Crystal, Space group, System, Theory, Remark, Result, measured
TiNiSi-type TiPtGe(010), -, 5.8 Å film, LDA, -, density of states within about 0.2 eV of the Fermi energy 1.040 states/eV per atom, -
BaPdGe2, "R-3m, #166", -, vdW-DF3-opt1, -, density of states within about 0.2 eV of the Fermi energy 0.362 states/eV per atom; mean magnitude of the group velocity on the Fermi surface 5.567 10⁵ m/s, -
NiAgZn4, C2/m, "(100) surface, 17.2 Å film", r²SCAN, doubtful, density of states within about 0.2 eV of the Fermi energy 0.297 states/eV per atom, -
Nb5Ni, "Cmmm, #65", -, vdW-DF3-opt2, -, density of states within about 0.2 eV of the Fermi energy 1.019 states/eV per atom, -
Pt5In, -, "(010) film, about 8 Å thick ({110} on the underlying cubic axes)", MS-PBEl, -, density of states within about 0.2 eV of the Fermi energy 1.214 states/eV per atom, -
Ti5Ru4Rh, "P4/mmm, #123", -, BEEF-vdW, -, density of states within about 0.2 eV of the Fermi energy 0.427 states/eV per atom, -
Zr3RuO, -, "film with its surfaces parallel to the (110) planes, about 9 Å thick (on the ordered crystal's own axes), with Ti for the outermost Zr", LDA, -, density of states within about 0.2 eV of the Fermi energy 0.806 states/eV per atom, -
Y3CuAl3Si2(10-10), "P-62m, #189", 5.9 Å film, PBEsol, -, density of states within about 0.2 eV of the Fermi energy 0.320 states/eV per atom, -
CaIrP, "I41md, #109", -, r²SCAN, -, density of states within about 0.2 eV of the Fermi energy 0.395 states/eV per atom, -
Ti7Nb3, -, "(100) film, about 13 Å thick (on the ordered crystal's own axes), with Zr for the outermost Ti", PBEsol, -, density of states within about 0.2 eV of the Fermi energy 1.568 states/eV per atom, -
Mn2Fe3Pd3Ni2, "P4mm, #99", -, PBEsol, not the ground state, density of states within about 0.2 eV of the Fermi energy 0.815 states/eV per atom; spin polarization around the Fermi energy -56.81 %; Voigt–Reuss–Hill shear modulus 76.16 GPa; isotropic Young's modulus in the Voigt–Reuss–Hill (VRH) scheme 200.3 GPa; elastic stiffness constant C11 295.5 GPa; elastic stiffness constant C12 76.09 GPa, -
Ag3In, P63/mmc, "(10-10) surface, 10.2 Å film", SCAN+rVV10, doubtful, density of states within about 0.2 eV of the Fermi energy 0.297 states/eV per atom, -
L10 VRh(110), -, 3.8 Å film, r²SCAN, -, density of states within about 0.2 eV of the Fermi energy 1.328 states/eV per atom, -
Co2Ga2Ge, P-3m1, "(10-10) surface, 10.2 Å film", WC, -, density of states within about 0.2 eV of the Fermi energy 0.767 states/eV per atom, -
LiMoOsAl, "F-43m, #216", -, optB86b-vdW, -, density of states within about 0.2 eV of the Fermi energy 0.130 states/eV per atom, -
Ti2NbCo, -, "film with its surfaces parallel to the (110) planes, about 8 Å thick (on the ordered crystal's own axes), with Ni for the outermost Co", BEEF-vdW, -, density of states within about 0.2 eV of the Fermi energy 1.330 states/eV per atom, -
MnPd3Ga2(110), "P4/mmm, #123", 8.9 Å film, HSE06, -, density of states within about 0.2 eV of the Fermi energy 0.399 states/eV per atom; spin polarization around the Fermi energy 0.27 %; largest single-site spin moment (m_max) 4.545 μ_B, -
Zr4RuRh, P4/mmm, "(101) surface, 15.6 Å film", r²SCAN, -, density of states within about 0.2 eV of the Fermi energy 0.821 states/eV per atom, -
Au2Cu2Sn(100), "P4/mbm, #127", 6.9 Å film, SG4, doubtful, density of states within about 0.2 eV of the Fermi energy 0.384 states/eV per atom, -
Co2Ni, -, "film with its surfaces parallel to the (001) planes, about 10 Å thick ({100} on the underlying cubic axes), with Fe for the outermost Co", r²SCAN, -, density of states within about 0.2 eV of the Fermi energy 0.871 states/eV per atom; largest single-site spin moment (m_max) 3.089 μ_B, -
nickel polonide(10-10), "P63/mmc, #194", 3.6 Å film, HSE06, -, density of states within about 0.2 eV of the Fermi energy 0.435 states/eV per atom, -
ZrNbSn(100), "I4/mmm, #139", 8.0 Å film, rMS-RPBEl, -, density of states within about 0.2 eV of the Fermi energy 1.221 states/eV per atom, -
CuZnOS, "P3m1, #156", -, PBEsol+U, -, density of states within about 0.2 eV of the Fermi energy 0.381 states/eV per atom; mean magnitude of the group velocity on the Fermi surface 4.025 10⁵ m/s, -
UCu2Ge2, "I4/mmm, #139", -, HSE12, -, density of states within about 0.2 eV of the Fermi energy 0.220 states/eV per atom; spin polarization around the Fermi energy 34.71 %; largest single-site spin moment (m_max) 2.535 μ_B, "ordered moment 1.6 μB (ThCr2Si2 type, for U)"
antifluorite potassium hexabromoiridate(IV), -, -, PBEsol, -, density of states within about 0.2 eV of the Fermi energy 0.817 states/eV per atom; Voigt–Reuss–Hill shear modulus 5.21 GPa; isotropic Young's modulus in the Voigt–Reuss–Hill (VRH) scheme 14.17 GPa; elastic stiffness constant C11 19.17 GPa; elastic stiffness constant C12 15.68 GPa; elastic stiffness constant C44 10.39 GPa, -
YPt2GaGe, "P4/nmm, #129", -, HSE06, -, density of states within about 0.2 eV of the Fermi energy 0.436 states/eV per atom, -
PtV2Te6, "C2/m, #12", "2D sheet, 2 layers", r2SCAN+D3(BJ)-ATM, -, density of states within about 0.2 eV of the Fermi energy 0.550 states/eV per atom; spin polarization around the Fermi energy 48.98 %; largest single-site spin moment (m_max) 1.847 μ_B, -
LaSc2NO2(11-20), "P-3m1, #164", 6.4 Å film, r²SCAN, -, density of states within about 0.2 eV of the Fermi energy 0.352 states/eV per atom, -
Ti5Ge(100), "Cmmm, #65", 5.8 Å film, TM, -, density of states within about 0.2 eV of the Fermi energy 1.238 states/eV per atom, -
Hf2Ni2Ga, -, "film with its surfaces parallel to the (101) planes, about 12 Å thick (on the ordered crystal's own axes), with Co for the outermost Ni", HSEsol, -, density of states within about 0.2 eV of the Fermi energy 0.470 states/eV per atom, -
PdNi4Cu4, I4/mmm, "(001) surface, 7.1 Å film", r2SCAN+rVV10, -, density of states within about 0.2 eV of the Fermi energy 0.656 states/eV per atom; largest single-site spin moment (m_max) 0.774 μ_B, -
PdGeBi, "C2/m, #12", -, PBEsol, -, density of states within about 0.2 eV of the Fermi energy 0.347 states/eV per atom, -